Computed values

[DFT-r2SCAN] Zr3Ni2PdAl3 (P-62m, No. 189): unscreened Drude plasma energy = 2.79 eV, smallest principal value of unscreened ħω_p = 1.20 eV, position of the lowest plasmon resonance = 16.15 eV, αs (opaque sample) = 43 %, luminous transmittance T_lum for a 10 nm thin film = 16 %, spectral width of the indefinite-permittivity range = 0.23 eV
[DFT-r2SCAN] Ag2Au2Zn (Cmc2_1, No. 36): unscreened Drude plasma energy = 6.57 eV, smallest principal value of unscreened ħω_p = 6.01 eV, negative of the ratio of the real to the imaginary part of the permittivity at 633 nm = 2.0, αs (opaque sample) = 20 %, luminous transmittance T_lum for a 10 nm thin film = 36 %, spectral width of the indefinite-permittivity range = 0.00 eV
[DFT-r2SCAN] LaMnCuSi2 (I-4m2): unscreened Drude plasma energy = 3.76 eV, smallest principal value of unscreened ħω_p = 3.65 eV, position of the lowest plasmon resonance = 14.86 eV, αs (opaque sample) = 50 %, luminous transmittance T_lum for a 10 nm thin film = 24 %, spectral width of the indefinite-permittivity range = 0.00 eV
[DFT-r2SCAN] Ca3Pd4Si4 (Immm, No. 71): unscreened Drude plasma energy = 4.33 eV, smallest principal value of unscreened ħω_p = 3.14 eV, position of the lowest plasmon resonance = 14.35 eV, negative of the ratio of the real to the imaginary part of the permittivity at 633 nm = 0.76, αs (opaque sample) = 37 %, luminous transmittance T_lum for a 10 nm thin film = 44 %